Relaxed structures from a DFT study of Ca at the Σ9 (114)[1-10] symmetric tilt grain boundary in bcc Mo

They can include metastable forms and reference structures, such as a clean host or a free molecule. Learned potentials proposed many of the starting structures, and made any amorphous part.

A periodic cell (1 Ca and 143 Mo atoms), relaxed in r2SCAN with the first 20 atoms held:
144
Lattice="8.9117 0 0 0 9.4523 0 0 0 27.2938" pbc="T T T"
Mo 1.114 3.699 0.082
Mo 5.57 3.699 0.082
Mo 3.342 8.425 0.082
Mo 7.798 8.425 0.082
Mo 1.114 1.07 0.304
Mo 5.57 1.07 0.304
Mo 3.342 5.796 0.304
Mo 7.798 5.796 0.304
Mo 3.342 3.192 1.466
Mo 7.798 3.192 1.466
Mo 1.114 7.918 1.466
Mo 5.57 7.918 1.466
Mo 3.342 0.528 25.355
Mo 7.798 0.528 25.355
Mo 1.114 5.255 25.355
Mo 5.57 5.255 25.355
Mo 3.342 3.078 26.033
Mo 7.798 3.078 26.033
Mo 1.114 7.804 26.033
Mo 5.57 7.804 26.033
Mo 3.343 0.625 2.083
Mo 7.798 0.624 2.083
Mo 1.114 5.35 2.083
Mo 5.57 5.351 2.082
Mo 1.115 2.66 2.856
Mo 5.572 2.66 2.855
Mo 3.344 7.385 2.853
Mo 7.799 7.384 2.853
Mo 1.116 0.059 3.547
Mo 5.571 0.059 3.549
Mo 3.344 4.785 3.552
Mo 7.799 4.785 3.553
Mo 3.342 2.127 4.34
Mo 7.799 2.127 4.34
Mo 1.115 6.852 4.341
Mo 5.571 6.852 4.341
Mo 1.116 4.252 5.04
Mo 5.571 4.25 5.04
Mo 3.344 8.977 5.038
Mo 7.799 8.977 5.038
Mo 1.116 1.62 5.801
Mo 5.572 1.621 5.799
Mo 3.345 6.345 5.799
Mo 7.798 6.345 5.799
Mo 3.343 3.729 6.517
Mo 7.8 3.728 6.517
Mo 1.115 8.455 6.507
Mo 5.571 8.457 6.51
Mo 3.343 1.087 7.302
Mo 7.798 1.087 7.302
Mo 1.115 5.806 7.305
Mo 5.571 5.809 7.31
Mo 1.115 3.2 8.007
Mo 5.57 3.198 8.011
Mo 3.34 7.923 8.005
Mo 7.801 7.923 8.005
Mo 1.115 0.579 8.755
Mo 5.57 0.572 8.752
Mo 3.337 5.295 8.76
Mo 7.804 5.295 8.76
Mo 3.346 2.691 9.486
Mo 7.796 2.691 9.487
Mo 1.115 7.41 9.461
Mo 5.571 7.412 9.473
Mo 3.353 0.022 10.245
Mo 7.79 0.022 10.245
Mo 1.115 4.754 10.289
Mo 5.572 4.753 10.287
Mo 1.115 2.125 10.965
Mo 5.572 2.126 10.969
Mo 3.35 6.878 10.968
Mo 7.794 6.879 10.969
Mo 1.117 8.884 11.629
Mo 3.406 4.198 11.679
Mo 7.737 4.198 11.68
Mo 5.572 8.919 11.677
Mo 3.349 1.579 12.36
Mo 7.796 1.577 12.361
Mo 1.117 6.41 12.371
Mo 5.572 6.4 12.369
Mo 1.118 0.77 13.719
Mo 5.572 0.995 13.721
Ca 1.116 3.642 13.734
Mo 3.387 5.802 13.739
Mo 7.758 5.802 13.739
Mo 5.565 3.629 13.85
Mo 3.378 8.37 14
Mo 7.757 8.37 14.004
Mo 3.341 1.52 15.118
Mo 7.799 1.519 15.117
Mo 1.114 6.314 15.148
Mo 5.57 6.301 15.129
Mo 3.402 4.127 15.803
Mo 7.738 4.126 15.802
Mo 1.113 8.801 15.818
Mo 5.569 8.835 15.776
Mo 5.57 2.044 16.516
Mo 1.114 2.055 16.516
Mo 3.349 6.783 16.549
Mo 7.789 6.783 16.549
Mo 1.113 4.663 17.22
Mo 5.569 4.656 17.208
Mo 3.349 9.39 17.232
Mo 7.79 9.39 17.233
Mo 3.345 2.596 18.015
Mo 7.794 2.596 18.014
Mo 1.114 7.321 18.035
Mo 5.57 7.317 18.024
Mo 1.114 0.482 18.716
Mo 5.569 0.474 18.722
Mo 3.335 5.199 18.736
Mo 7.805 5.199 18.736
Mo 1.114 3.096 19.479
Mo 5.571 3.097 19.475
Mo 3.339 7.827 19.488
Mo 7.801 7.827 19.488
Mo 3.343 0.99 20.191
Mo 7.797 0.99 20.192
Mo 1.114 5.711 20.193
Mo 5.57 5.711 20.186
Mo 3.342 3.63 20.985
Mo 7.799 3.63 20.985
Mo 1.115 8.358 20.988
Mo 5.57 8.36 20.986
Mo 1.114 1.518 21.688
Mo 5.57 1.518 21.69
Mo 3.344 6.246 21.696
Mo 7.796 6.246 21.697
Mo 1.115 4.141 22.44
Mo 5.57 4.14 22.441
Mo 3.343 8.869 22.442
Mo 7.797 8.87 22.442
Mo 3.341 2.021 23.157
Mo 7.798 2.021 23.156
Mo 1.114 6.746 23.156
Mo 5.57 6.747 23.155
Mo 3.342 4.681 23.945
Mo 7.799 4.681 23.944
Mo 1.115 9.408 23.947
Mo 5.571 9.407 23.944
Mo 1.115 2.558 24.653
Mo 5.571 2.557 24.654
Mo 3.343 7.283 24.657
Mo 7.798 7.283 24.657

A periodic cell (1 Ca and 144 Mo atoms), relaxed in r2SCAN with the first 20 atoms held:
145
Lattice="8.9117 0 0 0 9.4523 0 0 0 27.2938" pbc="T T T"
Mo 1.114 3.699 0.082
Mo 5.57 3.699 0.082
Mo 3.342 8.425 0.082
Mo 7.798 8.425 0.082
Mo 1.114 1.07 0.304
Mo 5.57 1.07 0.304
Mo 3.342 5.796 0.304
Mo 7.798 5.796 0.304
Mo 3.342 3.192 1.466
Mo 7.798 3.192 1.466
Mo 1.114 7.918 1.466
Mo 5.57 7.918 1.466
Mo 3.342 0.528 25.355
Mo 7.798 0.528 25.355
Mo 1.114 5.255 25.355
Mo 5.57 5.255 25.355
Mo 3.342 3.078 26.033
Mo 7.798 3.078 26.033
Mo 1.114 7.804 26.033
Mo 5.57 7.804 26.033
Mo 3.342 0.619 2.067
Mo 7.798 0.62 2.067
Mo 1.114 5.345 2.068
Mo 5.57 5.345 2.069
Mo 1.115 2.646 2.838
Mo 5.571 2.646 2.841
Mo 3.343 7.374 2.832
Mo 7.799 7.374 2.832
Mo 1.115 0.047 3.531
Mo 5.571 0.045 3.535
Mo 3.343 4.773 3.531
Mo 7.798 4.772 3.531
Mo 3.344 2.11 4.313
Mo 7.798 2.11 4.314
Mo 1.114 6.837 4.309
Mo 5.57 6.835 4.316
Mo 1.115 4.231 5.007
Mo 5.571 4.229 5.012
Mo 3.345 8.96 5.008
Mo 7.797 8.959 5.008
Mo 1.115 1.592 5.768
Mo 5.571 1.594 5.777
Mo 3.346 6.327 5.757
Mo 7.795 6.327 5.757
Mo 3.344 3.701 6.475
Mo 7.797 3.701 6.475
Mo 1.115 8.431 6.474
Mo 5.571 8.43 6.486
Mo 1.115 5.784 7.241
Mo 3.348 1.061 7.259
Mo 7.793 1.061 7.258
Mo 5.571 5.782 7.26
Mo 1.115 3.16 7.951
Mo 5.571 3.163 7.976
Mo 3.346 7.897 7.958
Mo 7.795 7.897 7.957
Mo 1.114 0.533 8.71
Mo 5.571 0.535 8.75
Mo 3.339 5.27 8.68
Mo 7.802 5.271 8.679
Mo 3.345 2.626 9.415
Mo 7.796 2.627 9.414
Mo 1.115 7.377 9.402
Mo 5.571 7.362 9.442
Mo 1.116 4.731 10.181
Mo 5.572 4.713 10.208
Mo 3.364 9.429 10.198
Mo 7.778 9.429 10.199
Mo 1.116 2.077 10.903
Mo 3.353 6.84 10.893
Mo 7.789 6.84 10.893
Mo 5.571 2.128 10.994
Mo 3.293 4.202 11.516
Mo 7.852 4.203 11.514
Mo 1.115 8.843 11.575
Mo 5.571 8.865 11.704
Mo 3.292 1.493 12.297
Mo 7.853 1.494 12.294
Mo 5.572 6.256 12.342
Mo 1.115 6.396 12.304
Mo 3.399 8.398 13.403
Mo 7.745 8.395 13.411
Mo 3.311 5.893 13.736
Mo 7.833 5.891 13.735
Mo 1.116 0.639 13.791
Mo 5.574 1.033 13.763
Ca 1.116 3.604 13.758
Mo 4.382 3.562 13.784
Mo 6.766 3.558 13.784
Mo 5.571 6.293 15.138
Mo 3.286 1.43 15.183
Mo 7.857 1.43 15.184
Mo 1.114 6.407 15.175
Mo 5.571 8.854 15.788
Mo 1.115 8.824 15.926
Mo 3.287 4.186 15.986
Mo 7.854 4.185 15.986
Mo 5.57 2.086 16.504
Mo 1.115 2.049 16.594
Mo 3.353 6.832 16.56
Mo 7.789 6.832 16.559
Mo 1.114 4.704 17.303
Mo 5.571 4.684 17.257
Mo 3.365 9.396 17.302
Mo 7.776 9.396 17.302
Mo 5.571 7.334 18.045
Mo 3.347 2.588 18.069
Mo 7.794 2.588 18.07
Mo 1.115 7.344 18.091
Mo 1.114 0.494 18.793
Mo 5.57 0.493 18.754
Mo 3.344 5.228 18.802
Mo 7.798 5.227 18.802
Mo 1.115 3.107 19.54
Mo 5.571 3.111 19.512
Mo 3.347 7.837 19.517
Mo 7.793 7.837 19.517
Mo 3.347 1.003 20.227
Mo 7.793 1.003 20.227
Mo 1.114 5.73 20.242
Mo 5.57 5.727 20.219
Mo 3.343 3.64 21.014
Mo 7.797 3.64 21.014
Mo 1.115 8.37 21.027
Mo 5.571 8.369 21.012
Mo 1.114 1.528 21.726
Mo 5.569 1.53 21.715
Mo 3.346 6.258 21.728
Mo 7.795 6.258 21.729
Mo 5.57 4.148 22.461
Mo 1.114 4.151 22.467
Mo 3.343 8.876 22.461
Mo 7.796 8.875 22.461
Mo 3.344 2.027 23.176
Mo 7.796 2.027 23.175
Mo 1.114 6.754 23.178
Mo 5.57 6.752 23.172
Mo 3.343 4.684 23.959
Mo 7.798 4.686 23.96
Mo 1.114 9.414 23.966
Mo 5.57 9.41 23.961
Mo 1.114 2.56 24.671
Mo 5.571 2.559 24.669
Mo 3.343 7.283 24.674
Mo 7.798 7.284 24.675

A periodic cell (1 Ca and 143 Mo atoms), relaxed in r2SCAN with the first 20 atoms held:
144
Lattice="8.9117 0 0 0 9.4523 0 0 0 27.2938" pbc="T T T"
Mo 1.114 3.699 0.082
Mo 5.57 3.699 0.082
Mo 3.342 8.425 0.082
Mo 7.798 8.425 0.082
Mo 1.114 1.07 0.304
Mo 5.57 1.07 0.304
Mo 3.342 5.796 0.304
Mo 7.798 5.796 0.304
Mo 3.342 3.192 1.466
Mo 7.798 3.192 1.466
Mo 1.114 7.918 1.466
Mo 5.57 7.918 1.466
Mo 3.342 0.528 25.355
Mo 7.798 0.528 25.355
Mo 1.114 5.255 25.355
Mo 5.57 5.255 25.355
Mo 3.342 3.078 26.033
Mo 7.798 3.078 26.033
Mo 1.114 7.804 26.033
Mo 5.57 7.804 26.033
Mo 3.342 0.633 2.078
Mo 7.798 0.634 2.077
Mo 1.114 5.358 2.075
Mo 5.571 5.359 2.076
Mo 1.115 2.672 2.859
Mo 5.571 2.671 2.859
Mo 3.343 7.398 2.858
Mo 7.799 7.398 2.855
Mo 1.114 0.076 3.548
Mo 5.572 0.075 3.548
Mo 3.343 4.801 3.548
Mo 7.799 4.802 3.548
Mo 3.343 2.147 4.335
Mo 7.799 2.148 4.336
Mo 1.115 6.875 4.333
Mo 5.57 6.875 4.334
Mo 1.117 4.277 5.034
Mo 5.569 4.276 5.034
Mo 3.343 9.003 5.036
Mo 7.799 9.003 5.034
Mo 1.114 1.646 5.805
Mo 5.571 1.646 5.804
Mo 3.342 6.375 5.801
Mo 7.798 6.372 5.801
Mo 3.342 3.761 6.512
Mo 7.798 3.762 6.514
Mo 1.116 8.49 6.513
Mo 5.568 8.49 6.514
Mo 3.342 1.123 7.293
Mo 7.798 1.125 7.292
Mo 1.114 5.854 7.285
Mo 5.57 5.854 7.285
Mo 1.111 3.237 7.999
Mo 5.573 3.236 7.998
Mo 3.341 7.965 8.003
Mo 7.798 7.97 7.998
Mo 1.114 0.605 8.782
Mo 5.569 0.605 8.781
Mo 3.341 5.333 8.764
Mo 7.798 5.336 8.77
Mo 3.342 2.721 9.471
Mo 7.797 2.728 9.482
Mo 1.114 7.458 9.469
Mo 5.57 7.457 9.47
Mo 1.106 4.819 10.23
Mo 5.577 4.818 10.23
Mo 3.342 0.081 10.258
Mo 7.798 0.093 10.252
Mo 7.798 6.955 10.925
Mo 1.107 2.211 10.951
Mo 5.576 2.21 10.952
Mo 3.342 6.944 10.967
Mo 3.342 4.244 11.689
Mo 7.798 4.27 11.724
Mo 1.121 8.992 11.758
Mo 5.564 8.992 11.757
Mo 3.342 1.63 12.378
Mo 7.798 1.714 12.429
Mo 1.127 6.399 12.363
Mo 5.558 6.398 12.363
Mo 7.798 8.441 13.245
Mo 1.264 3.808 13.262
Mo 5.418 3.805 13.264
Mo 3.339 8.505 13.481
Mo 7.8 5.972 13.718
Mo 1.102 1.21 13.784
Mo 5.586 1.206 13.783
Mo 3.346 5.839 13.773
Mo 3.344 1.535 15.144
Mo 7.8 0.848 15.188
Ca 7.799 3.739 15.214
Mo 1.142 6.264 15.159
Mo 5.547 6.263 15.16
Mo 3.342 4.094 15.779
Mo 1.177 8.793 15.768
Mo 5.509 8.792 15.77
Mo 3.343 6.769 16.521
Mo 7.8 6.768 16.5
Mo 1.139 1.982 16.574
Mo 5.547 1.982 16.572
Mo 1.136 4.624 17.241
Mo 5.549 4.623 17.241
Mo 3.342 9.341 17.24
Mo 7.797 9.274 17.403
Mo 7.799 2.502 18
Mo 3.342 2.551 18.024
Mo 1.123 7.268 18.036
Mo 5.562 7.268 18.036
Mo 7.799 5.14 18.675
Mo 3.342 5.151 18.721
Mo 1.139 0.421 18.756
Mo 5.545 0.422 18.757
Mo 1.113 3.07 19.49
Mo 5.57 3.07 19.49
Mo 3.342 7.774 19.493
Mo 7.798 7.778 19.511
Mo 3.342 0.959 20.2
Mo 7.798 0.972 20.216
Mo 1.103 5.676 20.202
Mo 5.581 5.677 20.201
Mo 3.343 3.604 20.98
Mo 7.798 3.598 20.98
Mo 1.113 8.33 20.999
Mo 5.572 8.33 21
Mo 1.116 1.497 21.696
Mo 5.569 1.497 21.695
Mo 3.343 6.213 21.684
Mo 7.798 6.205 21.687
Mo 1.114 4.122 22.446
Mo 5.571 4.122 22.447
Mo 3.342 8.846 22.449
Mo 7.798 8.845 22.453
Mo 3.343 2.005 23.159
Mo 7.799 2.007 23.158
Mo 1.116 6.728 23.162
Mo 5.569 6.728 23.163
Mo 3.343 4.666 23.944
Mo 7.799 4.665 23.939
Mo 1.115 9.396 23.95
Mo 5.571 9.397 23.949
Mo 1.115 2.547 24.659
Mo 5.571 2.547 24.659
Mo 3.343 7.27 24.656
Mo 7.799 7.269 24.655

A periodic cell (1 Ca and 143 Mo atoms), relaxed in r2SCAN with the first 20 atoms held:
144
Lattice="8.9117 0 0 0 9.4523 0 0 0 27.2938" pbc="T T T"
Mo 1.114 3.699 0.082
Mo 5.57 3.699 0.082
Mo 3.342 8.425 0.082
Mo 7.798 8.425 0.082
Mo 1.114 1.07 0.304
Mo 5.57 1.07 0.304
Mo 3.342 5.796 0.304
Mo 7.798 5.796 0.304
Mo 3.342 3.192 1.466
Mo 7.798 3.192 1.466
Mo 1.114 7.918 1.466
Mo 5.57 7.918 1.466
Mo 3.342 0.528 25.355
Mo 7.798 0.528 25.355
Mo 1.114 5.255 25.355
Mo 5.57 5.255 25.355
Mo 3.342 3.078 26.033
Mo 7.798 3.078 26.033
Mo 1.114 7.804 26.033
Mo 5.57 7.804 26.033
Mo 3.343 0.613 2.083
Mo 7.798 0.616 2.076
Mo 1.115 5.34 2.081
Mo 5.569 5.34 2.08
Mo 1.115 2.639 2.85
Mo 5.571 2.64 2.85
Mo 3.343 7.363 2.853
Mo 7.799 7.362 2.853
Mo 1.116 0.036 3.545
Mo 5.571 0.036 3.546
Mo 3.343 4.758 3.552
Mo 7.8 4.758 3.556
Mo 3.342 2.096 4.333
Mo 7.799 2.097 4.334
Mo 1.116 6.82 4.331
Mo 5.569 6.82 4.33
Mo 1.115 4.213 5.031
Mo 5.572 4.214 5.031
Mo 3.343 8.938 5.03
Mo 7.799 8.938 5.025
Mo 1.117 1.58 5.796
Mo 5.569 1.58 5.796
Mo 3.343 6.294 5.808
Mo 7.8 6.285 5.803
Mo 3.343 3.682 6.518
Mo 7.799 3.676 6.519
Mo 1.113 8.407 6.498
Mo 5.572 8.406 6.498
Mo 3.343 1.033 7.289
Mo 7.798 1.047 7.271
Mo 1.103 5.751 7.29
Mo 5.582 5.752 7.289
Mo 1.113 3.144 7.998
Mo 5.571 3.145 7.998
Mo 3.342 7.847 7.996
Mo 7.799 7.85 7.974
Mo 1.141 0.49 8.733
Mo 5.544 0.49 8.734
Mo 3.343 5.217 8.771
Mo 7.798 5.21 8.819
Mo 3.343 2.613 9.47
Mo 7.798 2.562 9.492
Mo 1.123 7.328 9.46
Mo 5.563 7.328 9.46
Mo 7.799 9.336 10.072
Mo 3.342 9.4 10.246
Mo 1.129 4.684 10.251
Mo 5.556 4.684 10.25
Mo 1.141 2.038 10.918
Mo 5.547 2.036 10.916
Mo 3.343 6.821 10.972
Mo 7.799 6.832 11.002
Mo 3.343 4.141 11.696
Mo 1.184 8.839 11.709
Mo 5.501 8.838 11.712
Mo 7.799 0.857 12.305
Ca 7.797 3.751 12.273
Mo 1.145 6.311 12.342
Mo 5.544 6.309 12.341
Mo 3.344 1.592 12.357
Mo 1.11 1.171 13.71
Mo 5.578 1.175 13.71
Mo 3.344 5.807 13.72
Mo 7.801 5.933 13.773
Mo 3.341 8.462 13.958
Mo 1.283 3.762 14.203
Mo 5.4 3.763 14.206
Mo 7.796 8.397 14.226
Mo 3.341 1.575 15.119
Mo 7.798 1.663 15.061
Mo 1.127 6.341 15.131
Mo 5.556 6.34 15.131
Mo 1.119 8.929 15.731
Mo 5.563 8.929 15.729
Mo 3.341 4.179 15.804
Mo 7.797 4.208 15.767
Mo 1.105 2.14 16.539
Mo 5.579 2.139 16.538
Mo 3.342 6.873 16.524
Mo 7.797 6.885 16.56
Mo 3.342 0.007 17.228
Mo 7.797 0.019 17.235
Mo 1.106 4.744 17.257
Mo 5.577 4.744 17.258
Mo 3.343 2.645 18.023
Mo 7.798 2.653 18.01
Mo 1.113 7.383 18.022
Mo 5.571 7.383 18.022
Mo 1.114 0.526 18.709
Mo 5.569 0.525 18.709
Mo 3.341 5.252 18.73
Mo 7.798 5.258 18.721
Mo 1.111 3.15 19.488
Mo 5.574 3.149 19.488
Mo 3.342 7.878 19.483
Mo 7.798 7.883 19.487
Mo 3.342 1.035 20.196
Mo 7.798 1.037 20.198
Mo 1.115 5.767 20.205
Mo 5.569 5.766 20.206
Mo 3.342 3.671 20.986
Mo 7.799 3.673 20.983
Mo 1.117 8.399 20.985
Mo 5.569 8.4 20.985
Mo 1.114 1.552 21.688
Mo 5.571 1.552 21.688
Mo 3.342 6.281 21.691
Mo 7.798 6.278 21.691
Mo 1.117 4.172 22.442
Mo 5.569 4.173 22.442
Mo 3.342 8.899 22.439
Mo 7.799 8.899 22.441
Mo 3.342 2.043 23.16
Mo 7.798 2.045 23.159
Mo 1.116 6.771 23.161
Mo 5.57 6.772 23.161
Mo 3.344 4.698 23.946
Mo 7.798 4.699 23.946
Mo 1.114 9.424 23.946
Mo 5.572 9.424 23.946
Mo 1.115 2.569 24.652
Mo 5.571 2.568 24.653
Mo 3.343 7.296 24.653
Mo 7.799 7.295 24.657

A periodic cell (1 Ca and 143 Mo atoms), relaxed in r2SCAN with the first 20 atoms held:
144
Lattice="8.9117 0 0 0 9.4523 0 0 0 27.2938" pbc="T T T"
Mo 1.114 3.699 0.082
Mo 5.57 3.699 0.082
Mo 3.342 8.425 0.082
Mo 7.798 8.425 0.082
Mo 1.114 1.07 0.304
Mo 5.57 1.07 0.304
Mo 3.342 5.796 0.304
Mo 7.798 5.796 0.304
Mo 3.342 3.192 1.466
Mo 7.798 3.192 1.466
Mo 1.114 7.918 1.466
Mo 5.57 7.918 1.466
Mo 3.342 0.528 25.355
Mo 7.798 0.528 25.355
Mo 1.114 5.255 25.355
Mo 5.57 5.255 25.355
Mo 3.342 3.078 26.033
Mo 7.798 3.078 26.033
Mo 1.114 7.804 26.033
Mo 5.57 7.804 26.033
Mo 3.343 0.628 2.082
Mo 7.798 0.628 2.082
Mo 1.115 5.353 2.087
Mo 5.57 5.354 2.084
Mo 1.116 2.664 2.85
Mo 5.571 2.667 2.856
Mo 3.344 7.391 2.856
Mo 7.799 7.391 2.856
Mo 1.115 0.067 3.549
Mo 5.571 0.069 3.549
Mo 7.8 4.793 3.55
Mo 3.343 4.793 3.55
Mo 3.342 2.139 4.34
Mo 7.799 2.139 4.34
Mo 1.115 6.863 4.336
Mo 5.57 6.863 4.343
Mo 1.115 4.267 5.046
Mo 5.571 4.263 5.044
Mo 3.343 8.989 5.039
Mo 7.799 8.989 5.039
Mo 1.115 1.642 5.79
Mo 5.571 1.635 5.799
Mo 3.347 6.362 5.802
Mo 7.795 6.361 5.803
Mo 3.347 3.746 6.514
Mo 7.795 3.746 6.513
Mo 1.115 8.469 6.513
Mo 5.571 8.474 6.512
Mo 3.341 1.109 7.298
Mo 7.8 1.109 7.297
Mo 1.114 5.817 7.297
Mo 5.571 5.829 7.308
Mo 1.115 3.22 8.012
Mo 5.57 3.218 8.018
Mo 3.346 7.943 8.01
Mo 7.793 7.944 8.009
Mo 1.114 0.61 8.717
Mo 5.569 0.597 8.764
Mo 3.337 5.323 8.769
Mo 7.802 5.322 8.769
Mo 3.33 2.725 9.475
Mo 7.811 2.726 9.474
Mo 1.114 7.437 9.47
Mo 5.571 7.431 9.478
Mo 3.36 0.061 10.244
Mo 7.78 0.062 10.244
Mo 1.115 4.793 10.291
Mo 5.57 4.782 10.269
Mo 1.116 2.194 10.963
Mo 5.572 2.19 10.99
Mo 3.359 6.899 11.003
Mo 7.783 6.899 11.004
Mo 1.115 8.903 11.476
Mo 3.341 4.211 11.704
Mo 7.801 4.212 11.703
Mo 5.571 8.921 11.675
Mo 3.421 1.664 12.344
Mo 7.723 1.665 12.343
Mo 1.115 6.425 12.386
Mo 5.572 6.377 12.374
Ca 1.115 0.807 13.701
Mo 5.573 1.014 13.716
Mo 3.358 5.753 13.729
Mo 7.784 5.752 13.729
Mo 5.566 3.662 13.972
Mo 1.113 3.785 13.994
Mo 3.472 8.318 14.104
Mo 7.666 8.318 14.102
Mo 3.398 1.508 15.145
Mo 7.741 1.509 15.144
Mo 1.112 6.238 15.116
Mo 5.569 6.226 15.14
Mo 3.339 4.074 15.739
Mo 7.798 4.076 15.741
Mo 5.57 8.792 15.785
Mo 1.113 8.768 15.901
Mo 1.113 2.038 16.521
Mo 5.569 2.035 16.516
Mo 3.355 6.746 16.534
Mo 7.783 6.745 16.534
Mo 1.113 4.643 17.224
Mo 5.568 4.628 17.225
Mo 3.353 9.373 17.251
Mo 7.785 9.373 17.251
Mo 3.33 2.577 18.028
Mo 7.809 2.578 18.028
Mo 1.114 7.297 18.014
Mo 5.57 7.285 18.034
Mo 5.57 0.452 18.723
Mo 3.333 5.175 18.717
Mo 7.805 5.174 18.716
Mo 1.114 0.461 18.751
Mo 1.113 3.075 19.477
Mo 5.569 3.077 19.472
Mo 3.342 7.805 19.486
Mo 7.798 7.806 19.487
Mo 3.342 0.974 20.204
Mo 7.798 0.974 20.204
Mo 1.114 5.688 20.207
Mo 5.57 5.695 20.196
Mo 3.346 3.616 20.988
Mo 7.794 3.617 20.988
Mo 1.114 8.337 20.981
Mo 5.57 8.345 20.989
Mo 1.115 1.51 21.698
Mo 5.57 1.504 21.694
Mo 3.344 6.231 21.691
Mo 7.795 6.231 21.691
Mo 1.114 4.134 22.436
Mo 5.57 4.13 22.44
Mo 3.342 8.857 22.444
Mo 7.798 8.857 22.444
Mo 3.341 2.014 23.159
Mo 7.798 2.015 23.159
Mo 1.114 6.739 23.163
Mo 5.57 6.737 23.159
Mo 3.342 4.674 23.946
Mo 7.8 4.675 23.946
Mo 1.115 9.4 23.942
Mo 5.571 9.402 23.944
Mo 1.115 2.551 24.659
Mo 5.571 2.554 24.656
Mo 3.343 7.278 24.655
Mo 7.799 7.279 24.655

A slab (1 Ca and 143 Mo atoms), relaxed in r2SCAN with the first 20 atoms held:
144
Lattice="8.9117 0 0 0 9.4523 0 0 0 38.85" pbc="T T F"
Mo 3.34 0.533 18.124
Mo 7.796 0.533 18.124
Mo 1.112 5.259 18.124
Mo 5.568 5.259 18.124
Mo 3.34 3.082 18.81
Mo 7.796 3.082 18.81
Mo 1.112 7.808 18.81
Mo 5.568 7.808 18.81
Mo 1.112 3.729 20.151
Mo 5.568 3.729 20.151
Mo 3.34 8.455 20.151
Mo 7.796 8.455 20.151
Mo 1.112 1.107 20.379
Mo 5.568 1.107 20.379
Mo 3.34 5.833 20.379
Mo 7.796 5.833 20.379
Mo 3.34 3.213 21.536
Mo 7.796 3.213 21.536
Mo 1.112 7.939 21.536
Mo 5.568 7.939 21.536
Mo 1.112 1.049 6.497
Mo 5.567 1.049 6.497
Mo 3.34 5.775 6.497
Mo 7.795 5.775 6.497
Mo 1.11 3.508 7.136
Mo 5.566 3.508 7.136
Mo 3.338 8.234 7.136
Mo 7.794 8.234 7.136
Mo 3.338 1.495 7.759
Mo 7.794 1.495 7.759
Mo 1.11 6.221 7.759
Mo 5.566 6.221 7.759
Mo 3.339 4.136 8.454
Mo 7.795 4.136 8.454
Mo 1.111 8.862 8.454
Mo 5.567 8.862 8.454
Mo 1.111 2.075 9.287
Mo 5.567 2.075 9.287
Mo 3.339 6.801 9.287
Mo 7.795 6.801 9.287
Mo 1.11 4.682 10.005
Mo 5.566 4.682 10.005
Mo 3.338 9.408 10.005
Mo 7.794 9.408 10.005
Mo 3.339 2.569 10.75
Mo 7.795 2.569 10.75
Mo 1.111 7.295 10.75
Mo 5.567 7.295 10.75
Mo 1.111 0.455 11.473
Mo 5.567 0.455 11.473
Mo 3.339 5.181 11.473
Mo 7.795 5.181 11.473
Mo 1.111 3.088 12.248
Mo 5.567 3.088 12.248
Mo 3.339 7.814 12.248
Mo 7.795 7.815 12.248
Mo 3.339 0.99 12.961
Mo 7.795 0.99 12.961
Mo 1.111 5.716 12.961
Mo 5.567 5.716 12.961
Mo 3.339 3.628 13.724
Mo 7.795 3.628 13.724
Mo 1.112 8.354 13.724
Mo 5.567 8.354 13.724
Mo 1.112 1.516 14.448
Mo 5.567 1.516 14.447
Mo 3.34 6.242 14.447
Mo 7.795 6.242 14.447
Mo 1.112 4.141 15.204
Mo 5.568 4.141 15.204
Mo 3.34 8.867 15.204
Mo 7.796 8.867 15.204
Mo 3.341 2.019 15.926
Mo 7.796 2.019 15.926
Mo 1.113 6.745 15.926
Mo 5.569 6.745 15.926
Mo 3.341 4.676 16.702
Mo 7.797 4.676 16.703
Mo 1.113 9.402 16.703
Mo 5.569 9.402 16.703
Mo 1.113 2.556 17.425
Mo 5.569 2.556 17.425
Mo 3.341 7.282 17.423
Mo 7.797 7.282 17.424
Mo 3.34 0.647 22.171
Mo 7.796 0.648 22.166
Mo 1.114 5.374 22.161
Mo 5.567 5.374 22.162
Mo 1.113 2.685 22.932
Mo 5.568 2.685 22.932
Mo 3.341 7.41 22.925
Mo 7.797 7.408 22.93
Mo 1.114 0.083 23.628
Mo 5.567 0.083 23.628
Mo 3.341 4.806 23.641
Mo 7.797 4.807 23.637
Mo 3.34 2.152 24.424
Mo 7.796 2.151 24.421
Mo 1.111 6.879 24.42
Mo 5.568 6.879 24.42
Mo 1.111 4.277 25.126
Mo 5.569 4.276 25.127
Mo 3.34 9.001 25.14
Mo 7.796 9.004 25.129
Mo 1.112 1.647 25.884
Mo 5.567 1.647 25.883
Mo 3.34 6.371 25.871
Mo 7.795 6.372 25.884
Mo 3.34 3.744 26.623
Mo 7.796 3.751 26.609
Mo 1.116 8.486 26.597
Mo 5.563 8.487 26.597
Mo 3.34 1.12 27.402
Mo 7.795 1.117 27.385
Mo 1.116 5.839 27.383
Mo 5.563 5.84 27.382
Mo 1.124 3.231 28.095
Mo 5.554 3.231 28.095
Mo 7.795 7.949 28.092
Mo 3.339 7.963 28.115
Mo 1.109 0.624 28.842
Mo 5.568 0.624 28.842
Mo 3.339 5.351 28.827
Mo 7.794 5.329 28.854
Mo 1.107 7.448 29.549
Mo 5.573 7.448 29.549
Mo 7.796 2.72 29.571
Mo 3.34 2.712 29.669
Mo 3.339 0.032 30.386
Mo 7.795 0.047 30.374
Mo 1.116 4.804 30.389
Mo 5.564 4.802 30.389
Mo 1.056 2.147 31.055
Mo 5.623 2.147 31.055
Mo 3.34 6.877 31.098
Mo 7.795 6.878 31.086
Mo 3.339 4.305 31.646
Mo 7.795 4.177 31.726
Mo 1.098 8.905 31.68
Mo 5.582 8.903 31.68
Mo 7.795 1.724 32.356
Mo 1.101 6.44 32.352
Mo 5.579 6.442 32.351
Ca 3.337 1.44 33.199
